rutile niobium(IV) oxide by r²SCAN → absorption of a small sphere in water (400 to 700 nm) 24 μm²/μm³, absorption of a small sphere in water (700 to 1350 nm) 14 μm²/μm³
rhombohedral BaCa2Ga2Al2 (space group R-3m, rhombohedral) by r²SCAN → absorption of a small sphere in water (400 to 700 nm) 14 μm²/μm³, absorption of a small sphere in water (700 to 1350 nm) 3.3 μm²/μm³
hexagonal Nb4InB2P (space group P-6m2, hexagonal) by r²SCAN → absorption of a small sphere in water (400 to 700 nm) 11 μm²/μm³, absorption of a small sphere in water (700 to 1350 nm) 4.6 μm²/μm³
Sc2HfPt3 (space group Immm) by r²SCAN → absorption of a small sphere in water (400 to 700 nm) 18 μm²/μm³, absorption of a small sphere in water (700 to 1350 nm) 5.1 μm²/μm³
tetragonal La2RhIrAs2O2 (space group P-4m2, tetragonal) by r²SCAN → absorption of a small sphere in water (400 to 700 nm) 11 μm²/μm³, absorption of a small sphere in water (700 to 1350 nm) 7.7 μm²/μm³
tetragonal SrRh2Ga2 (space group P4/nmm, tetragonal) by r²SCAN → absorption of a small sphere in water (400 to 700 nm) 21 μm²/μm³, absorption of a small sphere in water (700 to 1350 nm) 4.9 μm²/μm³
pyrite-type lead(IV) oxide (space group Pa-3, cubic) by r²SCAN → absorption of a small sphere in water (400 to 700 nm) 7.1 μm²/μm³, absorption of a small sphere in water (700 to 1350 nm) 4.8 μm²/μm³
tetragonal Sr2ZnBi5 (space group I4mm, tetragonal) by r²SCAN+rVV10 → absorption of a small sphere in water (400 to 700 nm) 19 μm²/μm³, absorption of a small sphere in water (700 to 1350 nm) 3.5 μm²/μm³
monoclinic Ca3Al2Ge4 (space group C2/m, monoclinic) by r²SCAN → absorption of a small sphere in water (400 to 700 nm) 9.1 μm²/μm³, absorption of a small sphere in water (700 to 1350 nm) 1.6 μm²/μm³
tetragonal Ta2Ru3Zn (space group P4/mmm, tetragonal) by r²SCAN → absorption of a small sphere in water (400 to 700 nm) 7.5 μm²/μm³, absorption of a small sphere in water (700 to 1350 nm) 2.7 μm²/μm³
orthorhombic Zr2ZnGa2 (space group Fdd2, orthorhombic) by r²SCAN → absorption of a small sphere in water (400 to 700 nm) 15 μm²/μm³, absorption of a small sphere in water (700 to 1350 nm) 5.6 μm²/μm³
cubic terbium dialuminide (space group Fd-3m, cubic) by r²SCAN → absorption of a small sphere in water (400 to 700 nm) 12 μm²/μm³, absorption of a small sphere in water (700 to 1350 nm) 4.1 μm²/μm³
trigonal TiNb3In2C2 (space group P3m1, trigonal) by r²SCAN → absorption of a small sphere in water (400 to 700 nm) 11 μm²/μm³, absorption of a small sphere in water (700 to 1350 nm) 5.3 μm²/μm³
MgNi4Bi (space group F-43m) by r²SCAN → absorption of a small sphere in water (400 to 700 nm) 17 μm²/μm³, absorption of a small sphere in water (700 to 1350 nm) 3.4 μm²/μm³
Sc2MoAl3 (space group R-3m) by r²SCAN → absorption of a small sphere in water (400 to 700 nm) 16 μm²/μm³, absorption of a small sphere in water (700 to 1350 nm) 6.2 μm²/μm³
tetragonal MgCo4Ge6 (space group I-42m, tetragonal) by r²SCAN → absorption of a small sphere in water (400 to 700 nm) 8.8 μm²/μm³, absorption of a small sphere in water (700 to 1350 nm) 4.3 μm²/μm³